Relaxed structures from a DFT study of these cases:
- an N vacancy with added H near the interface of h-BN on monolayer MoS2
- an N vacancy near the interface of h-BN on monolayer MoS2

They can include metastable forms and reference structures, such as a clean host or a free molecule. Learned potentials proposed many of the starting structures, and made any amorphous part.

A periodic cell (B126HMo26N126S52, net moment 1 μB), relaxed in r2SCAN+rVV10:
331
Lattice="11.4384 0 0 0 19.8119 0 0 0 16.3476" pbc="T T T"
S 1.995 0.039 1.532
S 10.353 0.797 1.53
S 7.274 1.557 1.527
S 4.194 2.322 1.528
S 1.117 3.082 1.526
S 9.474 3.838 1.518
S 6.388 4.604 1.518
S 3.313 5.372 1.522
S 0.243 6.135 1.516
S 8.594 6.9 1.493
S 5.506 7.668 1.515
S 2.437 8.429 1.52
S 10.802 9.195 1.516
S 7.711 9.961 1.517
S 4.632 10.717 1.523
S 1.557 11.479 1.526
S 9.915 12.243 1.527
S 6.834 13.002 1.529
S 3.754 13.76 1.53
S 0.674 14.524 1.532
S 9.033 15.285 1.533
S 5.956 16.045 1.533
S 2.875 16.806 1.534
S 11.231 17.569 1.534
S 8.155 18.328 1.533
S 5.077 19.09 1.533
Mo 8.595 0.294 3.083
Mo 5.516 1.057 3.082
Mo 2.436 1.818 3.082
Mo 10.794 2.578 3.077
Mo 7.714 3.34 3.072
Mo 4.633 4.104 3.074
Mo 1.556 4.865 3.073
Mo 9.915 5.627 3.058
Mo 6.832 6.392 3.057
Mo 3.753 7.155 3.07
Mo 0.677 7.917 3.068
Mo 9.035 8.682 3.057
Mo 5.953 9.444 3.069
Mo 2.875 10.205 3.075
Mo 11.236 10.969 3.075
Mo 8.155 11.731 3.076
Mo 5.074 12.49 3.08
Mo 1.995 13.252 3.083
Mo 10.354 14.015 3.084
Mo 7.275 14.776 3.085
Mo 4.196 15.536 3.086
Mo 1.115 16.3 3.087
Mo 9.474 17.062 3.087
Mo 6.397 17.822 3.087
Mo 3.317 18.584 3.087
Mo 0.235 19.346 3.086
S 1.995 0.045 4.638
S 10.353 0.806 4.636
S 7.276 1.569 4.633
S 4.196 2.331 4.632
S 1.114 3.09 4.63
S 9.473 3.855 4.621
S 6.394 4.619 4.619
S 3.313 5.377 4.625
S 0.232 6.137 4.618
S 8.593 6.901 4.605
S 5.515 7.661 4.617
S 2.434 8.423 4.624
S 10.792 9.185 4.618
S 7.717 9.946 4.619
S 4.635 10.708 4.628
S 1.555 11.47 4.631
S 9.914 12.234 4.631
S 6.836 12.993 4.633
S 3.755 13.754 4.637
S 0.673 14.519 4.638
S 9.033 15.282 4.638
S 5.957 16.043 4.64
S 2.875 16.806 4.64
S 11.231 17.57 4.64
S 8.155 18.332 4.64
S 5.078 19.095 4.639
N 8.641 0.292 7.931
B 8.913 1.707 7.94
N 2.921 3.594 7.944
B 3.193 5.009 7.943
B 2.376 7.368 7.944
N 3.738 7.839 7.941
B 4.011 9.255 7.931
B 1.559 9.727 7.937
N 2.921 10.198 7.923
B 5.645 11.143 7.946
B 3.194 11.615 7.94
N 8.64 13.501 7.949
B 9.731 19.16 7.946
B 7.278 19.632 7.95
B 4.827 0.291 7.988
B 2.376 0.762 7.987
N 6.189 0.764 7.959
N 3.738 1.235 7.979
B 11.364 1.235 7.954
N 1.287 1.707 7.963
B 6.462 2.179 7.951
N 10.275 2.18 7.95
B 4.01 2.649 7.95
N 7.824 2.652 7.958
B 1.559 3.122 7.95
N 5.373 3.123 7.955
B 10.547 3.594 7.972
N 0.47 4.067 7.97
B 8.096 4.066 7.988
B 5.645 4.537 7.968
N 9.458 4.539 8.011
N 7.007 5.01 8.007
B 0.742 5.481 7.974
N 4.556 5.481 7.96
N 2.103 5.953 7.955
B 9.73 5.953 8.023
B 7.279 6.424 8.017
N 11.091 6.425 8.015
B 4.828 6.896 7.962
N 6.19 7.367 8.002
B 11.363 7.84 7.992
N 1.286 8.311 7.958
B 8.912 8.312 8.021
B 6.462 8.783 7.984
N 10.273 8.783 8.012
N 7.823 9.254 8.009
N 5.373 9.726 7.951
B 10.546 10.199 7.972
N 0.469 10.67 7.95
B 8.095 10.67 7.972
N 9.457 11.141 7.969
N 7.006 11.613 7.956
B 0.743 12.087 7.953
N 4.556 12.086 7.952
N 2.105 12.558 7.965
B 9.73 12.558 7.95
B 7.278 13.03 7.953
N 11.092 13.029 7.962
B 4.827 13.502 7.984
B 2.377 13.974 8.007
N 6.189 13.973 7.98
N 3.739 14.445 8.031
B 11.366 14.445 7.984
N 1.288 14.916 8.029
B 8.913 14.917 7.957
B 6.461 15.389 7.993
N 10.276 15.387 7.977
N 7.823 15.86 7.971
B 1.561 16.331 8.048
N 5.372 16.331 8.039
B 10.548 16.802 7.984
N 0.471 17.273 8.028
B 8.096 17.274 7.963
B 5.644 17.746 8.017
N 9.458 17.745 7.959
N 7.005 18.218 7.976
B 0.743 18.688 8.008
N 4.555 18.689 8.036
N 2.104 19.16 8.032
N 11.093 19.631 7.966
N 8.64 6.896 8.051
B 4.011 15.86 8.052
N 2.922 16.802 8.079
B 3.194 18.217 8.052
B 8.64 6.897 11.119
B 10.273 2.176 11.25
B 7.821 2.646 11.242
B 5.37 3.12 11.25
N 10.546 3.595 11.242
B 0.47 4.065 11.243
N 8.095 4.066 11.226
N 5.644 4.538 11.242
B 9.457 4.532 11.209
B 7.004 5.004 11.209
N 0.742 5.482 11.242
B 4.554 5.481 11.242
B 2.105 5.954 11.248
N 9.728 5.954 11.19
N 7.279 6.425 11.189
B 11.097 6.426 11.209
N 4.827 6.897 11.24
B 6.184 7.372 11.207
B 3.737 7.842 11.245
N 11.364 7.84 11.226
B 1.289 8.314 11.241
N 8.912 8.31 11.189
N 6.461 8.784 11.224
B 10.279 8.787 11.208
B 7.819 9.261 11.207
B 5.369 9.73 11.24
N 10.546 10.198 11.24
B 0.47 10.673 11.248
N 8.094 10.67 11.239
B 9.457 11.144 11.241
B 7.004 11.616 11.247
N 4.826 0.293 11.26
B 8.638 0.29 11.256
N 2.375 0.765 11.261
B 6.187 0.762 11.256
B 3.736 1.234 11.259
N 11.362 1.236 11.259
B 1.286 1.706 11.258
N 8.911 1.707 11.254
N 6.46 2.179 11.254
N 4.009 2.652 11.26
N 1.558 3.123 11.259
B 2.92 3.593 11.256
N 3.193 5.01 11.256
N 2.376 7.369 11.252
N 4.01 9.256 11.251
N 1.559 9.727 11.252
B 2.92 10.201 11.252
N 5.643 11.142 11.252
N 3.192 11.614 11.257
N 0.741 12.085 11.257
B 4.553 12.088 11.254
B 2.103 12.559 11.256
N 9.728 12.556 11.255
N 7.277 13.028 11.257
B 11.09 13.03 11.255
N 4.826 13.5 11.258
B 8.638 13.501 11.256
N 2.375 13.972 11.258
B 6.187 13.973 11.256
B 3.736 14.445 11.256
N 11.362 14.443 11.259
B 1.285 14.916 11.257
N 8.911 14.915 11.259
N 6.46 15.387 11.259
B 10.272 15.387 11.258
N 4.009 15.858 11.258
B 7.821 15.858 11.258
N 1.557 16.33 11.258
B 5.37 16.33 11.257
B 2.919 16.802 11.257
N 10.544 16.802 11.259
B 0.468 17.273 11.257
N 8.094 17.273 11.259
N 5.643 17.745 11.258
B 9.455 17.744 11.258
N 3.192 18.218 11.259
B 7.004 18.216 11.257
N 0.74 18.689 11.259
B 4.553 18.688 11.257
B 2.102 19.16 11.258
N 9.728 19.16 11.259
N 7.277 19.632 11.258
B 11.09 19.631 11.258
H 8.63 6.895 13.172
N 8.634 6.896 14.211
N 2.919 16.802 14.436
B 4.823 0.289 14.527
B 2.373 0.758 14.53
N 3.734 1.233 14.538
B 8.09 4.056 14.525
N 9.456 4.535 14.512
N 6.998 5.008 14.514
B 9.772 5.91 14.461
B 7.212 6.402 14.468
N 11.088 6.421 14.505
N 6.179 7.365 14.515
B 11.363 7.842 14.518
B 8.918 8.375 14.462
B 6.449 8.788 14.525
N 10.268 8.788 14.506
N 7.818 9.258 14.51
N 2.103 12.559 14.543
B 4.824 13.505 14.526
B 2.376 13.976 14.503
N 6.186 13.975 14.534
N 3.737 14.445 14.48
B 11.364 14.449 14.531
N 1.286 14.916 14.485
B 6.458 15.392 14.522
N 10.273 15.389 14.54
B 4.008 15.861 14.461
N 7.82 15.861 14.546
B 1.559 16.331 14.467
N 5.369 16.333 14.476
B 10.546 16.803 14.532
N 0.469 17.273 14.488
B 5.641 17.746 14.498
B 3.191 18.216 14.463
N 7.003 18.219 14.539
B 0.741 18.686 14.507
N 4.552 18.689 14.479
N 2.102 19.158 14.483
N 8.638 0.294 14.584
N 6.186 0.765 14.555
B 11.364 1.228 14.566
N 1.284 1.704 14.558
B 8.911 1.703 14.578
B 6.456 2.175 14.566
N 10.273 2.177 14.575
B 4.004 2.643 14.572
N 7.821 2.655 14.558
B 1.558 3.114 14.575
N 5.367 3.12 14.569
N 2.916 3.591 14.581
B 10.552 3.58 14.559
N 0.467 4.063 14.561
B 5.627 4.527 14.562
B 3.186 5.002 14.583
B 0.747 5.47 14.556
N 4.548 5.478 14.568
N 2.098 5.95 14.57
B 4.806 6.891 14.563
B 2.367 7.365 14.572
N 3.728 7.837 14.575
N 1.276 8.31 14.552
B 4.002 9.255 14.576
B 1.554 9.73 14.573
N 5.369 9.723 14.556
N 2.916 10.197 14.583
B 10.546 10.215 14.555
N 0.466 10.673 14.568
B 8.091 10.688 14.556
B 5.64 11.147 14.564
N 9.453 11.145 14.56
B 3.19 11.617 14.565
N 7.002 11.616 14.565
B 0.741 12.093 14.562
N 4.552 12.085 14.555
B 9.728 12.567 14.572
B 7.275 13.037 14.566
N 11.09 13.031 14.556
N 8.637 13.503 14.572
B 8.911 14.921 14.561
B 8.093 17.276 14.553
N 9.456 17.746 14.558
B 9.728 19.159 14.569
B 7.275 19.631 14.564
N 11.09 19.63 14.55

A periodic cell (B126HMo26N126S52, net moment 1 μB), relaxed in r2SCAN+rVV10:
331
Lattice="11.4384 0 0 0 19.8119 0 0 0 16.3476" pbc="T T T"
S 2.367 0.312 1.527
S 10.728 1.072 1.525
S 7.647 1.829 1.518
S 4.561 2.595 1.517
S 1.486 3.362 1.521
S 9.854 4.125 1.516
S 6.767 4.891 1.493
S 3.679 5.658 1.515
S 0.609 6.419 1.52
S 8.974 7.185 1.516
S 5.883 7.951 1.517
S 2.804 8.708 1.523
S 11.168 9.469 1.526
S 8.088 10.234 1.526
S 5.006 10.992 1.528
S 1.926 11.751 1.53
S 10.284 12.514 1.532
S 7.206 13.275 1.532
S 4.128 14.034 1.533
S 1.046 14.796 1.533
S 9.404 15.559 1.533
S 6.327 16.318 1.532
S 3.249 17.08 1.532
S 0.167 17.842 1.531
S 8.526 18.599 1.529
S 5.447 19.36 1.526
Mo 8.967 0.568 3.076
Mo 5.886 1.331 3.071
Mo 2.806 2.094 3.073
Mo 11.166 2.855 3.072
Mo 8.087 3.617 3.058
Mo 5.005 4.383 3.056
Mo 1.926 5.145 3.069
Mo 10.288 5.907 3.068
Mo 7.208 6.672 3.057
Mo 4.125 7.434 3.069
Mo 1.048 8.195 3.075
Mo 9.408 8.959 3.075
Mo 6.327 9.721 3.075
Mo 3.247 10.48 3.08
Mo 0.167 11.242 3.082
Mo 8.526 12.006 3.083
Mo 5.447 12.766 3.084
Mo 2.368 13.526 3.086
Mo 10.725 14.29 3.086
Mo 7.646 15.052 3.086
Mo 4.569 15.812 3.086
Mo 1.488 16.575 3.086
Mo 9.846 17.336 3.085
Mo 6.767 18.097 3.083
Mo 3.689 18.859 3.082
Mo 0.608 19.62 3.081
S 2.368 0.321 4.631
S 10.725 1.08 4.629
S 7.646 1.845 4.62
S 4.567 2.609 4.618
S 1.486 3.367 4.624
S 9.843 4.126 4.617
S 6.765 4.891 4.604
S 3.688 5.651 4.616
S 0.607 6.413 4.623
S 8.964 7.175 4.618
S 5.888 7.936 4.619
S 2.807 8.698 4.628
S 11.166 9.461 4.631
S 8.087 10.224 4.631
S 5.008 10.983 4.633
S 1.927 11.745 4.636
S 10.284 12.509 4.638
S 7.206 13.272 4.638
S 4.129 14.033 4.639
S 1.047 14.796 4.64
S 9.404 15.56 4.64
S 6.328 16.322 4.639
S 3.25 17.085 4.638
S 0.167 17.847 4.638
S 8.525 18.608 4.635
S 5.448 19.371 4.632
B 4.716 0.208 7.949
N 8.529 0.21 7.945
N 1.175 1.624 7.944
B 1.447 3.039 7.942
B 0.63 5.398 7.948
N 1.992 5.869 7.94
B 2.265 7.285 7.93
N 3.627 7.756 7.948
B 11.251 7.757 7.944
N 1.175 8.228 7.924
B 3.899 9.172 7.944
B 1.448 9.645 7.937
N 2.81 10.116 7.947
N 6.894 11.531 7.949
B 7.985 17.19 7.944
N 6.894 18.134 7.931
B 7.167 19.549 7.936
B 2.264 0.679 7.951
N 6.078 0.682 7.951
N 3.627 1.153 7.951
B 11.252 1.152 7.951
B 8.801 1.624 7.968
B 6.35 2.096 7.98
N 10.162 2.097 7.97
B 3.899 2.567 7.959
N 7.712 2.569 8.005
N 5.261 3.04 7.997
N 2.81 3.511 7.954
B 10.434 3.511 7.977
N 0.357 3.983 7.958
B 7.984 3.983 8.022
B 5.533 4.454 8.01
N 9.345 4.455 8.02
B 3.082 4.926 7.956
N 6.895 4.926 8.049
N 4.444 5.397 7.995
B 9.617 5.87 8.001
B 7.167 6.342 8.025
N 10.978 6.342 7.968
B 4.716 6.813 7.981
N 8.527 6.813 8.022
N 6.077 7.284 8.011
B 8.8 8.229 7.98
B 6.349 8.7 7.975
N 10.162 8.7 7.957
N 7.711 9.171 7.975
N 5.261 9.643 7.957
B 10.435 10.116 7.952
N 0.359 10.588 7.959
B 7.984 10.588 7.952
B 5.532 11.06 7.954
N 9.346 11.059 7.958
B 3.082 11.532 7.981
B 0.632 12.004 7.999
N 4.443 12.003 7.98
N 1.993 12.475 8.025
B 9.62 12.475 7.976
B 7.167 12.947 7.955
N 10.981 12.946 8.019
B 4.715 13.419 7.996
N 8.53 13.418 7.97
N 6.077 13.89 7.974
N 3.626 14.362 8.044
B 11.253 14.361 8.04
B 8.802 14.832 7.978
B 6.35 15.305 7.967
N 10.164 15.304 8.02
B 3.898 15.776 8.025
N 7.712 15.775 7.957
N 5.259 16.248 7.985
N 2.809 16.719 8.045
B 10.436 16.718 8.004
N 0.359 17.19 8.033
B 5.532 17.662 7.955
N 9.347 17.662 7.962
B 3.081 18.133 7.995
B 0.631 18.604 7.99
N 4.443 18.606 7.965
N 1.992 19.077 7.984
B 9.619 19.077 7.951
N 10.98 19.549 7.963
B 2.265 13.89 8.051
N 1.176 14.832 8.076
B 1.448 16.247 8.055
B 6.893 4.926 11.119
B 8.526 0.206 11.249
B 6.074 0.676 11.242
B 3.623 1.15 11.249
N 8.798 1.624 11.241
N 6.348 2.095 11.225
B 10.162 2.094 11.242
N 3.897 2.568 11.241
B 7.71 2.561 11.208
B 5.256 3.034 11.208
B 2.807 3.51 11.242
N 10.433 3.511 11.242
B 0.358 3.983 11.247
N 7.981 3.983 11.189
N 5.532 4.455 11.19
B 9.349 4.455 11.208
N 3.08 4.927 11.24
B 4.437 5.401 11.207
B 1.99 5.872 11.245
N 9.617 5.87 11.225
N 7.165 6.34 11.188
B 10.981 6.344 11.241
N 4.713 6.813 11.224
B 8.531 6.817 11.207
B 6.072 7.29 11.206
B 3.622 7.76 11.24
N 8.799 8.228 11.24
N 6.347 8.699 11.239
B 10.162 8.702 11.247
B 7.709 9.174 11.241
B 5.257 9.646 11.247
N 4.713 0.209 11.253
N 2.262 0.681 11.259
N 11.25 1.153 11.258
B 1.173 1.623 11.255
N 1.446 3.04 11.256
N 0.629 5.398 11.252
N 2.262 7.285 11.251
N 11.25 7.757 11.252
B 1.173 8.231 11.252
N 3.896 9.171 11.251
N 1.445 9.643 11.257
B 2.806 10.117 11.254
N 10.432 10.114 11.257
B 0.355 10.588 11.255
N 7.981 10.586 11.255
N 5.53 11.058 11.257
B 9.343 11.059 11.255
N 3.079 11.53 11.257
B 6.891 11.531 11.255
N 0.627 12.001 11.257
B 4.44 12.003 11.256
B 1.989 12.474 11.256
N 9.614 12.473 11.258
N 7.163 12.944 11.259
B 10.976 12.945 11.256
N 4.713 13.416 11.258
B 8.525 13.417 11.257
N 2.261 13.888 11.257
B 6.074 13.888 11.257
B 3.623 14.36 11.256
N 11.248 14.36 11.257
B 1.172 14.832 11.256
N 8.797 14.831 11.258
N 6.346 15.303 11.258
B 10.159 15.303 11.257
N 3.895 15.775 11.258
B 7.708 15.774 11.257
N 1.444 16.247 11.258
B 5.257 16.245 11.257
B 2.806 16.718 11.257
N 10.431 16.719 11.258
B 0.355 17.189 11.257
N 7.981 17.19 11.258
N 5.53 17.662 11.258
B 9.342 17.66 11.257
N 3.079 18.134 11.259
B 6.891 18.131 11.255
N 0.628 18.606 11.26
B 4.44 18.603 11.255
B 1.989 19.076 11.258
N 9.615 19.077 11.258
N 7.164 19.549 11.253
B 10.977 19.547 11.257
H 6.871 4.916 13.172
N 6.88 4.922 14.212
N 1.168 14.829 14.437
B 6.338 2.083 14.533
N 7.705 2.562 14.517
N 5.246 3.034 14.525
B 8.02 3.937 14.46
B 5.46 4.429 14.476
N 9.336 4.449 14.497
N 4.428 5.392 14.523
B 9.612 5.87 14.507
N 10.962 6.337 14.542
B 7.166 6.402 14.456
B 4.698 6.815 14.527
N 8.516 6.815 14.495
N 6.067 7.285 14.507
B 8.795 8.242 14.545
N 0.351 10.586 14.549
B 3.073 11.532 14.528
B 0.624 12.003 14.51
N 4.434 12.002 14.533
N 1.985 12.472 14.485
B 9.612 12.476 14.538
N 10.973 12.944 14.494
B 4.707 13.419 14.518
N 8.521 13.416 14.546
B 2.257 13.888 14.46
N 6.069 13.889 14.543
N 3.618 14.36 14.47
B 11.246 14.359 14.472
B 8.794 14.831 14.536
B 6.341 15.303 14.548
N 10.156 15.3 14.494
B 3.89 15.774 14.488
B 1.44 16.243 14.458
N 5.251 16.246 14.529
N 2.801 16.716 14.469
B 10.428 16.713 14.509
N 0.35 17.185 14.481
B 3.072 18.128 14.518
B 0.622 18.596 14.525
N 4.434 18.604 14.548
N 1.982 19.072 14.531
B 4.704 0.202 14.567
N 8.521 0.204 14.578
B 2.252 0.67 14.57
N 6.069 0.681 14.563
N 3.615 1.147 14.572
B 11.245 1.141 14.573
N 1.165 1.618 14.58
B 8.801 1.607 14.561
N 10.153 2.091 14.559
B 3.875 2.554 14.571
B 1.433 3.029 14.584
N 2.796 3.506 14.575
B 10.434 3.498 14.551
N 0.346 3.978 14.567
B 3.055 4.918 14.57
B 0.615 5.392 14.567
N 1.976 5.865 14.576
B 2.25 7.282 14.577
N 3.617 7.75 14.559
B 11.241 7.757 14.566
N 1.164 8.224 14.581
B 6.34 8.715 14.551
N 10.153 8.7 14.561
B 3.888 9.174 14.566
N 7.701 9.172 14.552
B 1.438 9.644 14.568
N 5.25 9.643 14.563
N 2.801 10.112 14.559
B 10.428 10.12 14.562
B 7.976 10.594 14.57
B 5.523 11.064 14.564
N 9.338 11.058 14.559
N 6.886 11.531 14.57
B 7.159 12.948 14.562
N 7.704 15.773 14.557
B 7.977 17.186 14.569
B 5.523 17.658 14.557
N 9.338 17.657 14.552
N 6.886 18.133 14.582
B 9.612 19.067 14.567
B 7.159 19.542 14.58
N 10.971 19.543 14.556

A periodic cell (B126HMo26N126S52, charge -1), relaxed in r2SCAN+rVV10:
331
Lattice="11.4384 0 0 0 19.8119 0 0 0 16.3476" pbc="T T T"
S 2.028 0.063 1.527
S 10.386 0.82 1.524
S 7.306 1.58 1.522
S 4.227 2.345 1.523
S 1.15 3.105 1.52
S 9.507 3.861 1.512
S 6.421 4.627 1.511
S 3.346 5.396 1.516
S 0.277 6.159 1.509
S 8.627 6.924 1.484
S 5.539 7.693 1.508
S 2.47 8.454 1.514
S 10.836 9.22 1.509
S 7.744 9.986 1.51
S 4.664 10.742 1.517
S 1.59 11.503 1.52
S 9.948 12.268 1.521
S 6.866 13.027 1.523
S 3.787 13.785 1.525
S 0.706 14.548 1.527
S 9.065 15.31 1.528
S 5.988 16.069 1.528
S 2.907 16.831 1.529
S 11.264 17.592 1.529
S 8.187 18.352 1.528
S 5.109 19.113 1.528
Mo 9.949 5.651 3.047
Mo 6.865 6.417 3.046
Mo 9.069 8.706 3.046
Mo 8.628 0.318 3.075
Mo 5.55 1.08 3.074
Mo 2.469 1.842 3.073
Mo 10.828 2.601 3.068
Mo 7.747 3.364 3.063
Mo 4.666 4.128 3.065
Mo 1.589 4.889 3.063
Mo 3.786 7.18 3.061
Mo 0.711 7.942 3.058
Mo 5.986 9.469 3.059
Mo 2.909 10.229 3.066
Mo 11.269 10.993 3.065
Mo 8.189 11.755 3.066
Mo 5.108 12.514 3.072
Mo 2.028 13.276 3.074
Mo 10.387 14.04 3.075
Mo 7.308 14.8 3.077
Mo 4.229 15.56 3.078
Mo 1.148 16.324 3.079
Mo 9.507 17.086 3.079
Mo 6.43 17.846 3.079
Mo 3.35 18.608 3.079
Mo 0.268 19.37 3.078
S 2.028 0.068 4.627
S 10.386 0.83 4.624
S 7.308 1.593 4.621
S 4.228 2.355 4.621
S 1.147 3.114 4.618
S 9.507 3.879 4.608
S 6.427 4.643 4.606
S 3.346 5.401 4.612
S 0.264 6.161 4.604
S 8.627 6.925 4.59
S 5.549 7.685 4.604
S 2.467 8.447 4.611
S 10.824 9.209 4.605
S 7.75 9.969 4.605
S 4.668 10.731 4.616
S 1.587 11.494 4.619
S 9.947 12.257 4.619
S 6.868 13.017 4.622
S 3.788 13.778 4.626
S 0.706 14.543 4.627
S 9.066 15.306 4.628
S 5.989 16.067 4.629
S 2.908 16.83 4.63
S 11.264 17.594 4.63
S 8.188 18.356 4.629
S 5.111 19.118 4.628
N 8.629 0.283 7.927
B 11.353 1.226 7.946
B 8.902 1.698 7.936
B 6.451 2.17 7.944
N 10.264 2.171 7.949
B 3.999 2.64 7.939
B 1.548 3.113 7.939
N 2.91 3.585 7.936
B 3.182 5 7.934
N 2.092 5.944 7.947
B 2.365 7.359 7.934
N 3.727 7.83 7.936
N 1.274 8.302 7.948
B 3.999 9.246 7.924
B 1.548 9.718 7.926
N 5.362 9.716 7.947
N 2.91 10.19 7.918
N 0.458 10.661 7.942
B 5.633 11.133 7.938
B 3.182 11.606 7.935
N 6.995 11.604 7.948
B 0.732 12.078 7.945
N 4.544 12.077 7.949
B 9.719 12.549 7.938
B 7.267 13.021 7.941
N 8.629 13.492 7.94
B 8.902 14.908 7.947
B 9.719 19.151 7.939
B 7.267 19.623 7.939
B 4.816 0.282 7.975
B 2.365 0.753 7.975
N 6.177 0.755 7.951
N 3.726 1.226 7.968
N 1.276 1.698 7.955
N 7.813 2.643 7.959
N 5.362 3.114 7.952
B 10.536 3.586 7.967
N 0.458 4.058 7.964
B 8.085 4.057 7.987
B 5.634 4.528 7.964
N 9.446 4.53 8.011
N 6.996 5.001 8.009
B 0.731 5.472 7.964
N 4.545 5.472 7.958
B 9.719 5.944 8.017
B 7.267 6.415 8.014
N 11.079 6.416 8.008
B 4.817 6.887 7.957
N 8.629 6.887 8.048
N 6.179 7.358 8.001
B 11.352 7.831 7.98
B 8.901 8.303 8.012
B 6.45 8.774 7.977
N 10.262 8.774 8.002
N 7.812 9.245 8.002
B 10.535 10.19 7.958
B 8.084 10.661 7.959
N 9.445 11.132 7.957
N 2.094 12.549 7.964
N 11.081 13.02 7.957
B 4.816 13.493 7.978
B 2.366 13.965 8.005
N 6.178 13.964 7.973
N 3.728 14.436 8.029
B 11.354 14.436 7.979
N 1.277 14.907 8.03
B 6.45 15.38 7.981
N 10.265 15.378 7.974
B 3.999 15.851 8.045
N 7.812 15.851 7.962
B 1.549 16.322 8.044
N 5.361 16.322 8.03
B 10.537 16.793 7.978
N 0.46 17.264 8.026
B 8.084 17.265 7.952
B 5.632 17.737 8.004
N 9.447 17.736 7.954
B 3.182 18.208 8.041
N 6.994 18.209 7.966
B 0.732 18.679 8.001
N 4.543 18.68 8.025
N 2.093 19.151 8.025
N 11.081 19.623 7.962
N 2.91 16.793 8.075
B 8.63 6.889 11.117
N 8.902 1.699 11.249
N 6.451 2.171 11.249
B 10.264 2.168 11.245
B 7.812 2.638 11.238
B 5.361 3.112 11.245
N 10.536 3.587 11.237
B 0.461 4.057 11.239
N 8.085 4.058 11.222
N 5.634 4.53 11.237
B 9.447 4.524 11.205
B 6.994 4.996 11.205
N 0.732 5.474 11.238
B 4.544 5.473 11.237
B 2.095 5.946 11.243
N 9.719 5.946 11.187
N 7.27 6.417 11.186
B 11.087 6.418 11.205
N 4.818 6.889 11.236
N 2.367 7.361 11.247
B 6.175 7.363 11.203
B 3.728 7.834 11.241
N 11.354 7.832 11.221
B 1.28 8.306 11.236
N 8.902 8.302 11.186
N 6.451 8.776 11.22
B 10.269 8.779 11.203
N 4 9.248 11.246
B 7.81 9.252 11.203
N 1.549 9.719 11.247
B 5.36 9.722 11.235
B 2.911 10.193 11.246
N 10.536 10.19 11.235
B 0.461 10.665 11.242
N 8.085 10.662 11.234
N 5.634 11.134 11.246
B 9.447 11.136 11.235
B 6.994 11.608 11.242
B 4.544 12.08 11.248
N 9.718 12.548 11.249
B 2.093 12.551 11.249
B 11.08 13.022 11.249
B 8.629 13.493 11.249
B 6.178 13.965 11.25
B 3.727 14.437 11.249
B 1.275 14.908 11.25
B 5.36 16.322 11.25
B 2.909 16.794 11.249
N 4.816 0.285 11.253
B 8.629 0.282 11.25
N 2.365 0.757 11.255
B 6.177 0.754 11.25
B 3.727 1.226 11.253
N 11.353 1.228 11.254
B 1.276 1.698 11.252
N 4 2.644 11.255
N 1.549 3.115 11.253
B 2.911 3.585 11.251
N 3.183 5.002 11.252
N 3.183 11.606 11.251
N 0.731 12.077 11.251
N 7.267 13.02 11.251
N 4.816 13.492 11.251
N 2.365 13.964 11.251
N 11.352 14.435 11.252
N 8.901 14.907 11.252
N 6.45 15.379 11.252
B 10.263 15.379 11.251
N 3.999 15.851 11.25
B 7.811 15.851 11.251
N 1.547 16.322 11.251
N 10.535 16.794 11.252
B 0.458 17.265 11.251
N 8.084 17.265 11.252
N 5.633 17.738 11.251
B 9.446 17.736 11.251
N 3.182 18.21 11.252
B 6.994 18.208 11.251
N 0.731 18.681 11.253
B 4.543 18.68 11.251
B 2.093 19.152 11.252
N 9.718 19.152 11.253
N 7.267 19.624 11.252
B 11.08 19.623 11.252
H 8.626 6.894 13.176
N 8.627 6.891 14.215
N 2.912 16.796 14.426
B 4.816 0.283 14.528
B 2.366 0.751 14.53
N 3.726 1.227 14.537
N 7.813 2.649 14.55
B 8.082 4.05 14.521
N 9.449 4.529 14.506
N 6.99 5.002 14.506
B 9.764 5.904 14.465
B 7.204 6.396 14.467
N 11.08 6.415 14.507
N 6.172 7.359 14.511
B 11.356 7.837 14.524
B 8.911 8.369 14.471
B 6.442 8.782 14.526
N 10.26 8.782 14.512
N 7.811 9.253 14.512
N 4.545 12.079 14.545
N 2.095 12.553 14.531
N 11.082 13.026 14.549
B 4.817 13.499 14.519
B 2.368 13.97 14.492
N 6.178 13.969 14.528
N 3.729 14.439 14.468
B 11.356 14.443 14.523
N 1.279 14.911 14.47
B 6.45 15.386 14.52
N 10.266 15.383 14.531
B 4.001 15.855 14.454
N 7.812 15.856 14.542
B 1.551 16.325 14.457
N 5.362 16.327 14.47
B 10.539 16.797 14.525
N 0.461 17.267 14.477
B 5.633 17.74 14.496
N 9.448 17.74 14.55
B 3.183 18.21 14.459
N 6.995 18.213 14.536
B 0.734 18.68 14.502
N 4.544 18.683 14.476
N 2.094 19.152 14.478
N 11.082 19.624 14.542
N 8.63 0.288 14.577
N 6.178 0.759 14.552
B 11.356 1.222 14.563
N 1.276 1.698 14.555
B 8.903 1.697 14.572
B 6.448 2.169 14.564
N 10.265 2.171 14.567
B 3.996 2.637 14.573
B 1.55 3.108 14.577
N 5.359 3.114 14.564
N 2.909 3.585 14.58
B 10.545 3.574 14.557
N 0.459 4.058 14.559
B 5.619 4.521 14.558
B 3.178 4.996 14.584
B 0.74 5.464 14.559
N 4.541 5.472 14.562
N 2.091 5.944 14.57
B 4.799 6.885 14.561
B 2.36 7.359 14.574
N 3.721 7.831 14.571
N 1.268 8.304 14.554
B 3.995 9.249 14.574
B 1.547 9.724 14.574
N 5.361 9.717 14.552
N 2.908 10.191 14.577
B 10.539 10.21 14.56
N 0.459 10.667 14.566
B 8.084 10.682 14.561
B 5.632 11.141 14.562
N 9.445 11.139 14.562
B 3.182 11.611 14.558
N 6.994 11.611 14.563
B 0.734 12.087 14.557
B 9.72 12.561 14.573
B 7.267 13.031 14.566
N 8.63 13.498 14.569
B 8.903 14.915 14.559
B 8.085 17.27 14.55
B 9.721 19.153 14.564
B 7.268 19.625 14.562
